Computed values

r2SCAN+rVV10 with HSE06 band edges predicts that F-43m GaN(110) on Fm-3m GeTe(100) has a valence band offset E_v(film) − E_v(substrate) of -2.37 eV and a conduction band offset E_c(film) − E_c(substrate) of 0.35 eV.
r2SCAN+rVV10 with HSE06 band edges predicts that the tetragonal HgCdTe2 (112) [zincblende (110)]/trigonal HfS2 (0001) heterojunction has a valence band offset E_v(film) − E_v(substrate) of 1.52 eV and a conduction band offset E_c(film) − E_c(substrate) of 0.11 eV.
r2SCAN+rVV10 with dielectric-dependent hybrid r2SCAN band edges gives the tetragonal CuInTe2 (110)/cubic CuI (110) heterojunction (remark: not checked against measurements) a valence band offset E_v(film) − E_v(substrate) of 0.75 eV and a conduction band offset E_c(film) − E_c(substrate) of -1.41 eV.
r2SCAN+rVV10 with HSE06 band edges gives Pnma CuSbS2(001) on C2/c Lu2SiO5(20-1) a valence band offset E_v(film) − E_v(substrate) of 2.83 eV and a conduction band offset E_c(film) − E_c(substrate) of -2.05 eV.
r2SCAN+rVV10 with HSE06 band edges predicts that the rhombohedral CaSnF6 (01-12)/tetragonal AgAlS2 (110) heterojunction has a valence band offset E_v(film) − E_v(substrate) of -5.20 eV and a conduction band offset E_c(film) − E_c(substrate) of -0.42 eV.
r2SCAN+rVV10 with HSE06 band edges gives the cubic Si (100)/orthorhombic Ba2In2O5 (100) heterojunction a valence band offset E_v(film) − E_v(substrate) of 1.39 eV and a conduction band offset E_c(film) − E_c(substrate) of 0.32 eV.
r2SCAN+rVV10 with HSE06 band edges gives the tetragonal AlInP2 (100) [zincblende (110)]/monoclinic Li3TaO4 (001) heterojunction a valence band offset E_v(film) − E_v(substrate) of 3.30 eV and a conduction band offset E_c(film) − E_c(substrate) of -0.67 eV.
r2SCAN+rVV10 with HSE06 band edges gives the cubic Mg2Si (110)/cubic MgO (100) heterojunction a valence band offset E_v(film) − E_v(substrate) of 3.33 eV and a conduction band offset E_c(film) − E_c(substrate) of -2.82 eV.